Computed values

- Cr4GaC2As (space group P-6m2): DFT-r2SCAN formation energy -0.10 eV per atom
- ordered Hf₀.₇₅Ti₀.₂₅P (space group No. 156): DFT-r2SCAN formation energy -1.40 eV per atom
- Sn₃Pt₈La₃ (space group No. 12): DFT-r2SCAN formation energy -1.01 eV per atom
- AlPd₃ (space group No. 127): DFT-r2SCAN formation energy -0.64 eV per atom
- Ba4LaSn3O12 (space group Im-3m): DFT-r2SCAN formation energy -2.54 eV per atom
- PbKCsF₆ (space group No. 149): DFT-r2SCAN formation energy -2.60 eV per atom
- Al₅CuIrLa (space group No. 44): DFT-r2SCAN formation energy -0.65 eV per atom
- AlAg₃La₂ (space group No. 8): DFT-r2SCAN formation energy -0.35 eV per atom